DFT results

At the SCAN level, Ge4TeSe3 in Pm-3m (remark: doubtful: it includes the strain energy of another functional's geometry) shows an alloy formation enthalpy from the Fm-3m parent compounds GeTe and GeSe of 24.34 meV/atom.